Simulation summary

Compound & Symmetry & Theory & Volume [Å3/atom] \\
\hline
In₂Ga₂AlN₅ & Imm2 & MACE-MPA-0 (machine-learned potential) & 13.0 \\
FeNi₃CuAl₃ & P4mm & WC & 11.5 \\
LiAgClBr & P4/mmm & PBEsol & 20.4 \\
Cu4Ga2O7 & P63/mmc & PET-OMat-S (machine-learned potential) & 11.3 \\